Simulation summary

v2-sregTM run on orthorhombic PbO, P = 1 GPa finished: me* = 0.31 m_e